Simulation summary

r2SCAN+U run on CeAmZr2O7 (Imma) finished: average electron effective mass = 19.00 mₑ
r2SCAN+U run on Sr2MnWO6 (C2/m) finished: average electron effective mass = 2.40 mₑ
r2SCAN+rVV10 run on AuBa₆P₃ (P2₁/m) finished: average electron effective mass = 0.84 mₑ
r2SCAN+U run on Ni₂O₄Zn (I4₁/a) finished: average electron effective mass = 1.10 mₑ
r2SCAN+U+rVV10 run on Br₂I₄Rb₂V (C2/m) finished: average electron effective mass = 4.50 mₑ
r²SCAN run on scheelite-type YVO4 (I41/a) finished: average electron effective mass = 3.80 mₑ
r²SCAN run on KGaP2S7 (C2) finished: average electron effective mass = 2.40 mₑ
r2SCAN+rVV10 run on Li2BaSiSe4 (I-42m) finished: average electron effective mass = 0.41 mₑ
r2SCAN+rVV10 run on O₃PdTe (C2/m) finished: average electron effective mass = 1.10 mₑ
r²SCAN run on K₆O₄Zn (P6₃mc) finished: average electron effective mass = 0.51 mₑ
r²SCAN run on Mg6SnO8 (Fm-3m) finished: average electron effective mass = 0.37 mₑ
r²SCAN run on La2O2(CO3) (Cmcm) finished: average electron effective mass = 1.50 mₑ
r²SCAN run on Na4MgGe2S6 (C2) finished: average electron effective mass = 1.00 mₑ
r2SCAN+U+rVV10 run on Cs2WBr6 (Fm-3m) finished: average electron effective mass = 7.20 mₑ
r2SCAN+U+rVV10 run on I₈Na₆Ti (R-3m) finished: average electron effective mass = 11.00 mₑ
r²SCAN run on B₂MoO₆ (C2) finished: average electron effective mass = 4.00 mₑ